Relaxed structures from a DFT study of the step O-H* + HfCl4 → O-HfCl3* + HCl on β-Si3N4(0001) with 6.0 OH and 6.0 NH per nm²

They can include metastable forms, forms that only their symmetry keeps from distorting, and reference structures, such as a clean host or a free molecule. Many lattices were held, and may come from another functional. Learned potentials proposed many of the starting structures, and made any amorphous part.

A slab (36 H, 60 N, 9 O and 45 Si atoms), relaxed in HSE06-D3(BJ) with the first 60 atoms held:
150
Lattice="13.1581 0 0 -6.5791 11.3953 0 0 0 18" pbc="T T F"
H 10.907 0.976 4.75
H 6.859 1.361 4.75
H 1.971 1.461 4.75
H 4.328 4.775 4.75
H 0.28 5.159 4.75
H 8.55 5.26 4.75
H -2.251 8.573 4.75
H 6.859 8.958 4.75
H 1.971 9.058 4.75
H 4.546 1.866 5.11
H -0.657 2.727 5.11
H 9.269 3.005 5.109
H -2.033 5.664 5.11
H 5.922 6.525 5.11
H 2.689 6.803 5.109
H 4.546 9.463 5.11
H -0.657 10.323 5.11
H -3.89 10.602 5.109
N 8.772 0 5.947
Si 10.487 0.212 5.947
Si 7.731 1.379 5.947
Si 1.52 2.207 5.947
N -0.203 2.392 5.947
N 4.609 2.426 5.947
N 8.752 2.779 5.947
N 2.193 3.798 5.947
Si 3.908 4.011 5.947
Si 1.152 5.177 5.947
Si 8.099 6.006 5.947
N -1.97 6.225 5.947
N 6.376 6.191 5.947
N 2.173 6.577 5.947
N -4.386 7.597 5.947
Si -2.672 7.809 5.947
Si 7.731 8.975 5.947
Si 1.52 9.804 5.947
N -0.203 9.989 5.947
N 4.609 10.023 5.947
N -4.406 10.375 5.947
N 4.386 0 7.399
N 10.985 1.02 7.399
N 1.97 1.372 7.399
N 6.783 1.406 7.399
Si 5.059 1.591 7.399
Si -1.152 2.42 7.399
Si 9.251 3.586 7.399
N -2.193 3.799 7.399
N 4.406 4.818 7.399
N 0.203 5.205 7.399
N 8.549 5.171 7.399
Si -1.52 5.389 7.399
Si 5.427 6.218 7.399
Si 2.672 7.384 7.399
N 4.386 7.597 7.399
N -2.173 8.617 7.399
N 1.97 8.969 7.399
N 6.782 9.003 7.399
Si 5.059 9.188 7.399
Si -1.152 10.017 7.399
Si -3.908 11.183 7.399
Si 10.49 0.198 8.838
Si 7.742 1.388 8.838
Si 1.506 2.212 8.838
N -0.217 2.397 8.839
N 4.612 2.412 8.839
N 8.764 2.788 8.839
Si 3.911 3.997 8.838
Si 1.162 5.187 8.838
Si 8.085 6.01 8.838
N -1.968 6.21 8.839
N 6.362 6.196 8.839
N 2.185 6.586 8.839
Si -2.668 7.795 8.838
Si 7.741 8.985 8.838
Si 1.506 9.809 8.838
N -0.217 9.994 8.839
N 4.612 10.008 8.839
N -4.394 10.385 8.839
N 8.772 0 8.858
N 2.193 3.798 8.858
N -4.386 7.597 8.858
N 10.997 0.998 10.279
N 1.944 1.372 10.279
N 6.796 1.428 10.278
Si 5.077 1.586 10.293
Si -1.164 2.408 10.293
Si 9.246 3.604 10.293
N 4.418 4.796 10.278
N 0.217 5.227 10.279
N 8.524 5.171 10.278
Si -1.502 5.384 10.293
Si 5.414 6.206 10.293
Si 2.667 7.402 10.293
N -2.161 8.594 10.279
N 1.944 8.969 10.279
N 6.795 9.025 10.279
Si 5.076 9.183 10.293
Si -1.165 10.004 10.293
Si -3.912 11.2 10.293
N 4.386 0 10.389
N -2.193 3.799 10.389
N 4.386 7.597 10.389
Si 10.468 0.221 11.735
Si 7.733 1.359 11.735
Si 1.536 2.219 11.735
N -0.165 2.423 11.693
N 4.564 2.443 11.693
N 8.76 2.731 11.693
Si 3.89 4.019 11.735
Si 1.154 5.157 11.736
Si 8.115 6.018 11.735
N -2.016 6.242 11.693
N 6.413 6.221 11.693
N 2.182 6.529 11.693
Si -2.69 7.817 11.736
Si 7.733 8.955 11.735
Si 1.536 9.816 11.736
N -0.166 10.02 11.693
N 4.563 10.04 11.693
N -4.398 10.327 11.693
N 8.772 0 11.853
N 2.193 3.798 11.853
N -4.386 7.597 11.854
H 4.093 1.827 12.353
H 9.529 2.631 12.353
H -0.463 3.139 12.354
H -2.486 5.625 12.354
H 2.951 6.429 12.353
H 6.115 6.937 12.353
H 4.092 9.425 12.353
H -3.628 10.226 12.353
H -0.464 10.737 12.353
H 1.881 0.442 12.96
O 10.924 1.088 13.038
O 6.755 1.323 13.038
O 2.059 1.39 13.037
H 11.835 1.406 12.963
H 6.023 1.951 12.96
H 8.457 4.241 12.96
O 4.347 4.884 13.038
O 0.177 5.12 13.039
H 5.257 5.204 12.96
O 8.635 5.189 13.038
H -0.554 5.749 12.965
H 1.878 8.04 12.962
O -2.233 8.683 13.038
O 6.754 8.917 13.037
H -1.323 9.003 12.961
O 2.057 8.988 13.038
H 6.022 9.546 12.961

A slab (3 Cl, 35 H, 1 Hf, 60 N, 9 O and 45 Si atoms), relaxed in r2SCAN+rVV10 with the first 60 atoms held:
153
Lattice="13.1581 0 0 -6.5791 11.3953 0 0 0 21" pbc="T T F"
H 10.907 0.976 4.75
H 6.859 1.361 4.75
H 1.971 1.461 4.75
H 4.328 4.775 4.75
H 0.28 5.159 4.75
H 8.55 5.26 4.75
H -2.251 8.573 4.75
H 6.859 8.958 4.75
H 1.971 9.058 4.75
H 4.546 1.866 5.11
H -0.657 2.727 5.11
H 9.269 3.005 5.109
H -2.033 5.664 5.11
H 5.922 6.525 5.11
H 2.689 6.803 5.109
H 4.546 9.463 5.11
H -0.657 10.323 5.11
H -3.89 10.602 5.109
N 8.772 0 5.947
Si 10.487 0.212 5.947
Si 7.731 1.379 5.947
Si 1.52 2.207 5.947
N -0.203 2.392 5.947
N 4.609 2.426 5.947
N 8.752 2.779 5.947
N 2.193 3.798 5.947
Si 3.908 4.011 5.947
Si 1.152 5.177 5.947
Si 8.099 6.006 5.947
N -1.97 6.225 5.947
N 6.376 6.191 5.947
N 2.173 6.577 5.947
N -4.386 7.597 5.947
Si -2.672 7.809 5.947
Si 7.731 8.975 5.947
Si 1.52 9.804 5.947
N -0.203 9.989 5.947
N 4.609 10.023 5.947
N -4.406 10.375 5.947
N 4.386 0 7.399
N 10.985 1.02 7.399
N 1.97 1.372 7.399
N 6.783 1.406 7.399
Si 5.059 1.591 7.399
Si -1.152 2.42 7.399
Si 9.251 3.586 7.399
N -2.193 3.799 7.399
N 4.406 4.818 7.399
N 0.203 5.205 7.399
N 8.549 5.171 7.399
Si -1.52 5.389 7.399
Si 5.427 6.218 7.399
Si 2.672 7.384 7.399
N 4.386 7.597 7.399
N -2.173 8.617 7.399
N 1.97 8.969 7.399
N 6.782 9.003 7.399
Si 5.059 9.188 7.399
Si -1.152 10.017 7.399
Si -3.908 11.183 7.399
Si 10.496 0.197 8.847
Si 7.74 1.386 8.848
Si 1.509 2.21 8.848
N -0.218 2.393 8.849
N 8.764 2.788 8.849
Si 3.909 4.003 8.844
Si 1.16 5.192 8.846
Si 8.083 6.008 8.847
N -1.969 6.204 8.847
N 6.358 6.195 8.848
N 2.183 6.594 8.85
Si -2.666 7.794 8.847
Si 7.742 8.988 8.848
Si 1.505 9.805 8.846
N -0.219 9.992 8.847
N -4.396 10.392 8.85
N 4.614 2.414 8.851
N 2.189 3.8 8.861
N -4.385 7.596 8.866
N 4.618 10.007 8.851
N 2.196 11.394 8.871
N 10.997 0.995 10.299
N 1.961 1.384 10.305
N 6.801 1.408 10.306
Si 5.075 1.59 10.315
Si -1.16 2.404 10.312
Si 9.245 3.604 10.309
N 4.383 4.825 10.283
N 0.217 5.234 10.295
N 8.519 5.169 10.296
Si -1.504 5.386 10.311
Si 5.41 6.209 10.308
Si 2.668 7.406 10.313
N -2.159 8.584 10.298
N 1.946 8.976 10.298
N 6.802 9.01 10.296
Si 5.088 9.186 10.315
Si -1.168 9.998 10.308
Si -3.91 11.198 10.319
N -2.192 3.795 10.412
N 4.386 7.604 10.413
N -2.188 11.393 10.402
Si 7.741 1.354 11.75
N -0.158 2.422 11.717
N 4.588 2.484 11.68
N 8.763 2.728 11.719
N -2.016 6.237 11.716
N 6.406 6.209 11.714
N 2.17 6.55 11.725
N -0.165 10.01 11.711
N 4.583 10.046 11.718
N -4.41 10.318 11.692
Si 10.482 0.218 11.764
Si 1.551 2.235 11.751
Si 3.896 4.03 11.752
Si 1.149 5.172 11.759
Si 8.109 6.009 11.763
Si -2.693 7.817 11.766
Si 7.738 8.952 11.763
Si 1.538 9.812 11.762
N 2.194 3.82 11.867
N 8.77 7.584 11.886
N 2.204 11.393 11.902
H 9.549 2.626 12.364
H -0.459 3.152 12.365
H -2.489 5.616 12.374
H 2.944 6.446 12.384
H 6.1 6.919 12.382
H 4.154 9.423 12.401
H -0.508 10.699 12.38
H -3.746 10.386 12.46
H 4.856 2.051 12.557
O 6.712 1.342 13.04
H 11.847 1.403 12.993
H 8.438 4.22 12.969
H 5.267 5.168 13.02
H -0.568 5.746 12.991
H 1.865 8.043 13.007
H -1.314 8.961 13.029
O 10.927 1.097 13.069
O 1.982 1.43 13.109
O 4.342 4.875 13.077
O 0.169 5.115 13.066
O 8.629 5.169 13.064
O -2.231 8.653 13.086
O 6.775 8.889 13.082
O 2.05 8.995 13.081
H 6.108 9.59 13.099
H 7.093 1.038 13.87
Hf 2.274 1.117 14.951
Cl -2.283 11.364 15.078
Cl -6.113 11.3 15.739
Cl 2.428 3.163 16.003

A slab (3 Cl, 35 H, 1 Hf, 60 N, 9 O and 45 Si atoms), relaxed in rev-vdW-DF2 with the first 60 atoms held:
153
Lattice="13.1581 0 0 -6.5791 11.3953 0 0 0 21" pbc="T T F"
H 10.907 0.976 4.75
H 6.859 1.361 4.75
H 1.971 1.461 4.75
H 4.328 4.775 4.75
H 0.28 5.159 4.75
H 8.55 5.26 4.75
H -2.251 8.573 4.75
H 6.859 8.958 4.75
H 1.971 9.058 4.75
H 4.546 1.866 5.11
H -0.657 2.727 5.11
H 9.269 3.005 5.109
H -2.033 5.664 5.11
H 5.922 6.525 5.11
H 2.689 6.803 5.109
H 4.546 9.463 5.11
H -0.657 10.323 5.11
H -3.89 10.602 5.109
N 8.772 0 5.947
Si 10.487 0.212 5.947
Si 7.731 1.379 5.947
Si 1.52 2.207 5.947
N -0.203 2.392 5.947
N 4.609 2.426 5.947
N 8.752 2.779 5.947
N 2.193 3.798 5.947
Si 3.908 4.011 5.947
Si 1.152 5.177 5.947
Si 8.099 6.006 5.947
N -1.97 6.225 5.947
N 6.376 6.191 5.947
N 2.173 6.577 5.947
N -4.386 7.597 5.947
Si -2.672 7.809 5.947
Si 7.731 8.975 5.947
Si 1.52 9.804 5.947
N -0.203 9.989 5.947
N 4.609 10.023 5.947
N -4.406 10.375 5.947
N 4.386 0 7.399
N 10.985 1.02 7.399
N 1.97 1.372 7.399
N 6.783 1.406 7.399
Si 5.059 1.591 7.399
Si -1.152 2.42 7.399
Si 9.251 3.586 7.399
N -2.193 3.799 7.399
N 4.406 4.818 7.399
N 0.203 5.205 7.399
N 8.549 5.171 7.399
Si -1.52 5.389 7.399
Si 5.427 6.218 7.399
Si 2.672 7.384 7.399
N 4.386 7.597 7.399
N -2.173 8.617 7.399
N 1.97 8.969 7.399
N 6.782 9.003 7.399
Si 5.059 9.188 7.399
Si -1.152 10.017 7.399
Si -3.908 11.183 7.399
Si 10.499 0.203 8.863
Si 7.733 1.384 8.865
Si 1.513 2.205 8.865
N -0.218 2.395 8.862
N 4.613 2.414 8.863
N 8.765 2.786 8.862
N 2.189 3.8 8.88
Si 3.911 4.01 8.86
Si 1.153 5.191 8.862
Si 8.088 6.003 8.863
N -1.972 6.202 8.859
N 6.359 6.198 8.86
N 2.184 6.593 8.862
N -4.385 7.596 8.885
Si -2.663 7.8 8.864
Si 7.735 8.987 8.864
Si 1.509 9.799 8.862
N -0.219 9.994 8.859
N 4.616 10.006 8.863
N -4.394 10.391 8.862
N 2.196 11.393 8.89
N 11.005 0.991 10.328
N 1.957 1.38 10.335
N 6.8 1.412 10.336
Si 5.067 1.596 10.339
Si -1.15 2.406 10.338
Si 9.243 3.595 10.335
N 4.387 4.824 10.312
N 0.215 5.242 10.325
N 8.513 5.164 10.326
Si -1.511 5.392 10.337
Si 5.419 6.212 10.333
Si 2.666 7.396 10.338
N -2.151 8.58 10.328
N 1.939 8.971 10.328
N 6.802 9.016 10.325
Si 5.082 9.192 10.339
Si -1.16 10 10.333
Si -3.912 11.19 10.344
N -2.191 3.794 10.434
N 4.386 7.605 10.435
N -2.188 11.392 10.421
N 4.581 2.477 11.722
N -4.404 10.321 11.736
Si 10.489 0.222 11.809
Si 7.735 1.355 11.793
Si 1.557 2.225 11.799
N -0.162 2.426 11.767
N 8.771 2.73 11.769
Si 3.9 4.036 11.796
Si 1.141 5.175 11.805
Si 8.11 6.002 11.809
N -2.02 6.228 11.765
N 6.399 6.216 11.764
N 2.179 6.553 11.775
Si -2.687 7.824 11.813
Si 7.731 8.956 11.808
Si 1.539 9.804 11.807
N -0.171 10.017 11.759
N 4.58 10.036 11.768
N 2.193 3.821 11.915
N 8.77 7.585 11.936
N 2.205 11.392 11.949
H 9.58 2.601 12.398
H -0.451 3.19 12.399
H -2.526 5.6 12.409
H 2.976 6.422 12.419
H 6.105 6.961 12.415
H 4.108 9.404 12.431
H -0.504 10.739 12.413
H -3.734 10.396 12.509
H 4.866 2.038 12.603
H 11.859 1.454 13.007
H 8.471 4.187 12.991
H 5.279 5.216 13.037
H -0.614 5.735 13.011
H 1.897 8.01 13.029
H -1.292 8.995 13.049
O 10.937 1.121 13.116
O 6.689 1.335 13.091
O 4.352 4.896 13.126
O 0.145 5.113 13.115
O 8.642 5.15 13.114
O -2.215 8.671 13.138
O 6.751 8.887 13.131
O 2.063 8.977 13.13
H 6.047 9.57 13.104
O 1.987 1.414 13.17
H 7.086 1.059 13.936
Hf 2.241 1.152 15.039
Cl 4.263 0.002 15.252
Cl -6.166 11.353 15.831
Cl 2.365 3.237 16.033

A slab (3 Cl, 35 H, 1 Hf, 60 N, 9 O and 45 Si atoms), relaxed in PBEsol with the first 60 atoms held:
153
Lattice="13.1581 0 0 -6.5791 11.3953 0 0 0 21" pbc="T T F"
H 10.907 0.976 4.75
H 6.859 1.361 4.75
H 1.971 1.461 4.75
H 4.328 4.775 4.75
H 0.28 5.159 4.75
H 8.55 5.26 4.75
H -2.251 8.573 4.75
H 6.859 8.958 4.75
H 1.971 9.058 4.75
H 4.546 1.866 5.11
H -0.657 2.727 5.11
H 9.269 3.005 5.109
H -2.033 5.664 5.11
H 5.922 6.525 5.11
H 2.689 6.803 5.109
H 4.546 9.463 5.11
H -0.657 10.323 5.11
H -3.89 10.602 5.109
N 8.772 0 5.947
Si 10.487 0.212 5.947
Si 7.731 1.379 5.947
Si 1.52 2.207 5.947
N -0.203 2.392 5.947
N 4.609 2.426 5.947
N 8.752 2.779 5.947
N 2.193 3.798 5.947
Si 3.908 4.011 5.947
Si 1.152 5.177 5.947
Si 8.099 6.006 5.947
N -1.97 6.225 5.947
N 6.376 6.191 5.947
N 2.173 6.577 5.947
N -4.386 7.597 5.947
Si -2.672 7.809 5.947
Si 7.731 8.975 5.947
Si 1.52 9.804 5.947
N -0.203 9.989 5.947
N 4.609 10.023 5.947
N -4.406 10.375 5.947
N 4.386 0 7.399
N 10.985 1.02 7.399
N 1.97 1.372 7.399
N 6.783 1.406 7.399
Si 5.059 1.591 7.399
Si -1.152 2.42 7.399
Si 9.251 3.586 7.399
N -2.193 3.799 7.399
N 4.406 4.818 7.399
N 0.203 5.205 7.399
N 8.549 5.171 7.399
Si -1.52 5.389 7.399
Si 5.427 6.218 7.399
Si 2.672 7.384 7.399
N 4.386 7.597 7.399
N -2.173 8.617 7.399
N 1.97 8.969 7.399
N 6.782 9.003 7.399
Si 5.059 9.188 7.399
Si -1.152 10.017 7.399
Si -3.908 11.183 7.399
Si 10.497 0.203 8.856
Si 7.733 1.381 8.858
Si 1.516 2.204 8.864
N -0.214 2.396 8.856
N 4.61 2.415 8.857
N 8.765 2.782 8.856
N 2.189 3.799 8.879
Si 3.909 4.011 8.853
Si 1.154 5.189 8.856
Si 8.088 6.005 8.857
N -1.978 6.203 8.853
N 6.361 6.2 8.854
N 2.185 6.589 8.856
N -4.385 7.597 8.884
Si -2.664 7.8 8.858
Si 7.737 8.987 8.857
Si 1.51 9.8 8.855
N -0.216 9.996 8.854
N 4.612 10.006 8.857
N -4.395 10.391 8.857
N 2.197 11.393 8.888
N 11.012 0.992 10.313
N 1.955 1.377 10.334
N 6.795 1.411 10.324
Si 5.061 1.597 10.33
Si -1.148 2.411 10.327
Si 9.245 3.591 10.324
N 4.387 4.831 10.295
N 0.209 5.246 10.309
N 8.511 5.158 10.312
Si -1.517 5.392 10.326
Si 5.421 6.216 10.323
Si 2.669 7.391 10.328
N -2.144 8.58 10.314
N 1.939 8.965 10.312
N 6.797 9.019 10.31
Si 5.077 9.191 10.329
Si -1.159 10.003 10.323
Si -3.91 11.186 10.339
N 10.965 3.793 10.425
N 4.387 7.605 10.428
N -2.187 11.392 10.413
N 4.575 2.482 11.708
N -4.395 10.306 11.723
Si 10.492 0.225 11.79
Si 7.737 1.35 11.771
Si 1.556 2.224 11.798
N -0.166 2.438 11.761
N 8.778 2.725 11.763
Si 3.895 4.041 11.775
Si 1.135 5.175 11.786
Si 8.113 5.997 11.793
N -2.03 6.222 11.757
N 6.399 6.223 11.759
N 2.186 6.549 11.768
Si -2.688 7.827 11.796
Si 7.73 8.949 11.788
Si 1.544 9.801 11.787
N -0.168 10.023 11.751
N 4.572 10.029 11.763
N 2.19 3.823 11.907
N 8.77 7.58 11.934
N 2.208 11.39 11.942
H 9.611 2.541 12.356
H -0.422 3.25 12.356
H -2.594 5.601 12.367
H 3.006 6.36 12.376
H 6.145 7.022 12.371
H 4.021 9.404 12.381
H -0.469 10.792 12.372
H -3.699 10.342 12.479
H 4.937 2.078 12.581
H 11.864 1.532 12.868
H 8.532 4.145 12.866
H 5.282 5.298 12.892
H -0.679 5.712 12.877
H 1.957 7.968 12.894
H -1.282 9.063 12.913
H 5.952 9.513 12.931
O 6.671 1.322 13.048
O 10.958 1.156 13.057
O 4.371 4.932 13.066
O 0.103 5.119 13.058
O 8.66 5.114 13.061
O -2.186 8.695 13.087
O 2.087 8.941 13.072
O 6.708 8.886 13.07
O 1.963 1.42 13.173
H 7.058 1.095 13.912
Hf 2.225 1.143 15.037
Cl -2.352 11.39 15.273
Cl -6.136 11.346 15.882
Cl 2.368 3.186 16.083

A slab (3 Cl, 35 H, 1 Hf, 60 N, 9 O and 45 Si atoms), relaxed in HSE06-D3(BJ) with the first 60 atoms held:
153
Lattice="13.1581 0 0 -6.5791 11.3953 0 0 0 21" pbc="T T F"
H 10.907 0.976 4.75
H 6.859 1.361 4.75
H 1.971 1.461 4.75
H 4.328 4.775 4.75
H 0.28 5.159 4.75
H 8.55 5.26 4.75
H -2.251 8.573 4.75
H 6.859 8.958 4.75
H 1.971 9.058 4.75
H 4.546 1.866 5.11
H -0.657 2.727 5.11
H 9.269 3.005 5.109
H -2.033 5.664 5.11
H 5.922 6.525 5.11
H 2.689 6.803 5.109
H 4.546 9.463 5.11
H -0.657 10.323 5.11
H -3.89 10.602 5.109
N 8.772 0 5.947
Si 10.487 0.212 5.947
Si 7.731 1.379 5.947
Si 1.52 2.207 5.947
N -0.203 2.392 5.947
N 4.609 2.426 5.947
N 8.752 2.779 5.947
N 2.193 3.798 5.947
Si 3.908 4.011 5.947
Si 1.152 5.177 5.947
Si 8.099 6.006 5.947
N -1.97 6.225 5.947
N 6.376 6.191 5.947
N 2.173 6.577 5.947
N -4.386 7.597 5.947
Si -2.672 7.809 5.947
Si 7.731 8.975 5.947
Si 1.52 9.804 5.947
N -0.203 9.989 5.947
N 4.609 10.023 5.947
N -4.406 10.375 5.947
N 4.386 0 7.399
N 10.985 1.02 7.399
N 1.97 1.372 7.399
N 6.783 1.406 7.399
Si 5.059 1.591 7.399
Si -1.152 2.42 7.399
Si 9.251 3.586 7.399
N -2.193 3.799 7.399
N 4.406 4.818 7.399
N 0.203 5.205 7.399
N 8.549 5.171 7.399
Si -1.52 5.389 7.399
Si 5.427 6.218 7.399
Si 2.672 7.384 7.399
N 4.386 7.597 7.399
N -2.173 8.617 7.399
N 1.97 8.969 7.399
N 6.782 9.003 7.399
Si 5.059 9.188 7.399
Si -1.152 10.017 7.399
Si -3.908 11.183 7.399
Si 10.493 0.197 8.837
Si 7.741 1.383 8.839
Si 1.51 2.212 8.838
N -0.215 2.393 8.84
N 4.611 2.417 8.841
N 8.762 2.785 8.839
Si 3.906 4.003 8.834
Si 1.162 5.19 8.837
Si 8.084 6.011 8.837
N -1.971 6.207 8.838
N 6.362 6.196 8.838
N 2.182 6.591 8.841
Si -2.668 7.794 8.838
Si 7.744 8.986 8.837
Si 1.506 9.808 8.837
N -0.216 9.992 8.838
N 4.616 10.009 8.841
N -4.398 10.389 8.84
N 2.189 3.8 8.853
N -4.385 7.596 8.857
N 2.196 11.394 8.862
N 11 0.998 10.278
N 1.962 1.38 10.285
N 6.797 1.408 10.286
Si 5.072 1.588 10.295
Si -1.16 2.407 10.292
Si 9.248 3.603 10.289
N 4.384 4.829 10.264
N 0.213 5.234 10.275
N 8.521 5.166 10.276
Si -1.506 5.384 10.291
Si 5.41 6.211 10.289
Si 2.671 7.405 10.294
N -2.156 8.587 10.279
N 1.947 8.972 10.279
N 6.799 9.01 10.276
Si 5.086 9.185 10.295
Si -1.169 10.001 10.289
Si -3.907 11.197 10.299
N -2.192 3.795 10.389
N 4.387 7.604 10.393
N -2.188 11.392 10.378
Si 10.481 0.217 11.733
Si 7.744 1.354 11.72
Si 1.549 2.237 11.721
N -0.157 2.428 11.691
N 4.585 2.483 11.653
N 8.767 2.726 11.694
Si 3.894 4.028 11.721
Si 1.151 5.172 11.73
Si 8.108 6.01 11.733
N -2.02 6.234 11.691
N 6.407 6.212 11.69
N 2.175 6.547 11.702
Si -2.694 7.814 11.737
Si 7.741 8.95 11.732
Si 1.537 9.814 11.733
N -0.164 10.017 11.686
N 4.578 10.045 11.693
N -4.403 10.31 11.664
N 2.194 3.82 11.831
N 8.77 7.583 11.851
N 2.204 11.392 11.864
H 9.552 2.614 12.333
H -0.45 3.163 12.333
H -2.5 5.619 12.345
H 2.948 6.434 12.355
H 6.11 6.927 12.352
H 4.138 9.426 12.37
H -3.742 10.373 12.429
H -0.499 10.709 12.351
H 4.884 2.071 12.529
H 11.838 1.416 12.945
H 8.448 4.221 12.926
H -0.571 5.735 12.947
O 10.928 1.095 13.034
O 6.724 1.345 13.013
O 4.346 4.865 13.044
O 0.173 5.12 13.033
H 5.261 5.175 12.975
O 8.622 5.168 13.032
H 1.876 8.045 12.964
O 6.779 8.894 13.048
H -1.315 8.964 12.982
O 2.042 8.996 13.049
H 6.099 9.578 13.046
O 1.971 1.435 13.078
O -2.224 8.644 13.054
H 7.11 1.067 13.845
Hf 2.262 1.127 14.91
Cl -2.304 11.372 15.05
Cl -6.122 11.317 15.702
Cl 2.414 3.171 15.957
